DFT results

Task: estimate the ωB97M-V//ωB97X-D3(BJ) result for gaseous C7H8N (SMILES C[N]c1ccccc1) (remark: not checked against measurements).
Answer: electron affinity E(optimized neutral) − E(optimized anion) 1.52 eV

Task: estimate the ωB97M-V//ωB97X-D3(BJ) result for gaseous Si2Br6 (name: hexabromodisilane) (remark: not checked against measurements).
Answer: electron affinity E(optimized neutral) − E(optimized anion) 1.52 eV and vertical detachment energy of the anion 2.81 eV

Q: What does B2GP-PLYP-D3(BJ)//ωB97X-D3(BJ) give for gaseous Ni(CO)3(py) (name: tricarbonyl(pyridine)nickel) (remark: not checked against measurements)?
A: The electron affinity E(optimized neutral) − E(optimized anion) is 0.39 eV and the vertical detachment energy of the anion is 0.39 eV.

Q: What does PBE0-D3(BJ)//ωB97X-D3(BJ) give for gaseous Ir(dmae) (name: (2-dimethylaminoethoxo)iridium) (remark: not checked against measurements; a ground state's spin is unsure)?
A: The electron affinity E(optimized neutral) − E(optimized anion) is 0.62 eV and the vertical detachment energy of the anion is 0.96 eV.

Q: What does CCSD(T)//ωB97X-D3(BJ) give for gaseous CHF2I (name: difluoroiodomethane) (remark: not checked against measurements)?
A: The AEA (anion consists of loosely bound fragments) is 1.15 eV and the vertical detachment energy of the anion (weakly bound fragments) is 3.39 eV.

Q: What does r²SCAN-D4//ωB97X-D3(BJ) give for gaseous Ir(EtCp)(C2H4)2 (name: (ethylcyclopentadienyl)bis(ethylene)iridium) (remark: not checked against measurements; the ion is at best metastable)?
A: The electron affinity E(optimized neutral) − E(optimized anion) is -0.37 eV and the vertical detachment energy of the anion is 0.43 eV.

Task: estimate the B2GP-PLYP-D3(BJ)//ωB97X-D3(BJ) result for gaseous Te(iPr)2 (name: diisopropyltellurium) (remark: not checked against measurements; the ion is at best metastable).
Answer: AEA (anion consists of loosely bound fragments) -0.14 eV and vertical detachment energy of the anion (weakly bound fragments) 1.84 eV

Q: What does ωB97M-V//ωB97X-D3(BJ) give for gaseous SiCp (name: (cyclopentadienyl)silicon) (remark: not checked against measurements; a ground state's spin is unsure)?
A: The adiabatic electron affinity (AEA) for forming the rearranged anion is 0.67 eV and the vertical electron detachment energy of the rearranged anion is 1.45 eV.

Q: What does ωB97M-V//ωB97X-D3(BJ) give for gaseous BH(NEt2) (name: (diethylamido)hydridoboron) (remark: not checked against measurements; the ion is at best metastable)?
A: The electron affinity E(optimized neutral) − E(optimized anion) is -0.01 eV and the vertical detachment energy of the anion is 0.25 eV.

Q: What does ωB97M-V//ωB97X-D3(BJ) give for gaseous HfF3(PMe3) (name: trifluoro(trimethylphosphine)hafnium) (remark: not checked against measurements)?
A: The electron affinity E(optimized neutral) − E(optimized anion) is 0.39 eV.

Q: What does ωB97M-V//ωB97X-D3(BJ) give for gaseous Nb(NtBu)Cl2 (name: (tert-butylimido)dichloroniobium) (remark: not checked against measurements; a ground state's spin is unsure)?
A: The electron affinity E(optimized neutral) − E(optimized anion) is 1.70 eV and the vertical detachment energy of the anion is 1.97 eV.

Q: What does ωB97M-V//ωB97X-D3(BJ) give for gaseous Ti(vinyl)Cl2 (name: dichloro(vinyl)titanium) (remark: not checked against measurements)?
A: The adiabatic electron affinity (AEA) for forming the rearranged anion is 1.62 eV.

Task: estimate the ωB97M-V//ωB97X-D3(BJ) result for gaseous SbHEt (name: ethylhydridoantimony) (remark: not checked against measurements).
Answer: electron affinity E(optimized neutral) − E(optimized anion) 1.13 eV

Task: estimate the PBE0-D3(BJ)//ωB97X-D3(BJ) result for gaseous 2-C4F8 (name: (E)-octafluoro-2-butene) (remark: this method's mean absolute error is over its lab check's limit; the ion is twisted about the double bond).
Answer: electron affinity E(optimized neutral) − E(optimized anion) 0.90 eV

Q: What does B2GP-PLYP-D3(BJ)//ωB97X-D3(BJ) give for gaseous Ir(dmae)2 (name: bis(2-dimethylaminoethoxo)iridium) (remark: not checked against measurements; more diffuse functions might bind the anion more; the ion is at best metastable)?
A: The electron affinity E(optimized neutral) − E(optimized anion) is -0.01 eV and the vertical detachment energy of the anion is 0.30 eV.

Task: estimate the B2GP-PLYP-D3(BJ)//ωB97X-D3(BJ) result for gaseous ZnEt2(thf) (name: diethyl(tetrahydrofuran)zinc) (remark: not checked against measurements; the ion is at best metastable; a dipole-bound anion wouldn't show in this basis).
Answer: AEA (anion consists of loosely bound fragments) -0.56 eV

Q: What does PBE0-D3(BJ)//ωB97X-D3(BJ) give for gaseous Si(nPr)Cl3 (name: trichloro(propyl)silane) (remark: this method's mean absolute error is over its lab check's limit)?
A: The electron affinity E(optimized neutral) − E(optimized anion) is 0.38 eV.

Q: What does ωB97M-V//ωB97X-D3(BJ) give for gaseous Zr(OtBu)4 (name: tetrakis(tert-butoxo)zirconium) (remark: not checked against measurements; the ion is at best metastable)?
A: The electron affinity E(optimized neutral) − E(optimized anion) is -0.41 eV and the vertical detachment energy of the anion is 1.27 eV.

Task: estimate the PBE0-D3(BJ)//ωB97X-D3(BJ) result for gaseous C5Me5 (name: pentamethylcyclopentadienyl radical) (remark: this method's mean absolute error is over its lab check's limit).
Answer: electron affinity E(optimized neutral) − E(optimized anion) 1.20 eV

Q: What does PBE0-D3(BJ)//ωB97X-D3(BJ) give for gaseous CoH (name: cobalt monohydride) (remark: not checked against measurements; a ground state's spin is unsure)?
A: The electron affinity E(optimized neutral) − E(optimized anion) is 0.64 eV and the vertical detachment energy of the anion is 0.71 eV.

Task: estimate the ωB97M-V//ωB97X-D3(BJ) result for gaseous Hf(OMe)3(OH2) (name: aquatrimethoxohafnium) (remark: not checked against measurements).
Answer: AEA (anion consists of loosely bound fragments) 0.34 eV

Task: estimate the r²SCAN-D4//ωB97X-D3(BJ) result for gaseous SeCl3 (name: selenium trichloride) (remark: this method's mean absolute error is over its lab check's limit).
Answer: electron affinity E(optimized neutral) − E(optimized anion) 3.75 eV

Task: estimate the ωB97M-V//ωB97X-D3(BJ) result for gaseous P(iPr) (name: isopropylphosphorus) (remark: not checked against measurements).
Answer: electron affinity E(optimized neutral) − E(optimized anion) 0.82 eV

Q: What does ωB97M-V//ωB97X-D3(BJ) give for gaseous YFCl (name: chlorofluoroyttrium) (remark: not checked against measurements)?
A: The electron affinity E(optimized neutral) − E(optimized anion) is 1.34 eV.

Task: estimate the PBE0-D3(BJ)//ωB97X-D3(BJ) result for gaseous (CF3CO)2O (name: trifluoroacetic anhydride) (remark: this method's mean absolute error is over its lab check's limit).
Answer: electron affinity E(optimized neutral) − E(optimized anion) 1.30 eV

Task: estimate the ωB97M-V//ωB97X-D3(BJ) result for gaseous CrO2I (name: iododioxochromium) (remark: not checked against measurements).
Answer: electron affinity E(optimized neutral) − E(optimized anion) 3.81 eV

Task: estimate the B2GP-PLYP-D3(BJ)//ωB97X-D3(BJ) result for gaseous Zr(NEt2)4 (name: tetrakis(diethylamido)zirconium) (remark: not checked against measurements; more diffuse functions might bind the anion more; the ion is at best metastable).
Answer: electron affinity E(optimized neutral) − E(optimized anion) -0.52 eV and vertical detachment energy of the anion -0.15 eV

Q: What does B2GP-PLYP-D3(BJ)//ωB97X-D3(BJ) give for gaseous WO(OH) (name: hydroxooxotungsten) (remark: not checked against measurements; a ground state's spin is unsure)?
A: The electron affinity E(optimized neutral) − E(optimized anion) is 1.43 eV and the vertical detachment energy of the anion is 1.51 eV.

Q: What does B2GP-PLYP-D3(BJ)//ωB97X-D3(BJ) give for gaseous ZnH(OH) (name: hydrido(hydroxo)zinc) (remark: not checked against measurements; the ion is at best metastable)?
A: The electron affinity E(optimized neutral) − E(optimized anion) is -0.21 eV and the vertical detachment energy of the anion is 0.50 eV.

Q: What does PBE0-D3(BJ)//ωB97X-D3(BJ) give for gaseous [AlH3]2 (name: aluminium trihydride dimer) (remark: not checked against measurements)?
A: The adiabatic electron affinity (AEA) for forming the rearranged anion is 0.51 eV and the vertical electron detachment energy of the rearranged anion is 2.38 eV.

Task: estimate the ωB97M-V//ωB97X-D3(BJ) result for gaseous Hf(SiH3)(OMe)2 (name: dimethoxo(silyl)hafnium) (remark: not checked against measurements).
Answer: electron affinity E(optimized neutral) − E(optimized anion) 0.56 eV

Task: estimate the ωB97M-V//ωB97X-D3(BJ) result for gaseous (CF3)2CFOCH2 (remark: not checked against measurements).
Answer: adiabatic electron affinity (AEA) for forming the rearranged anion 2.70 eV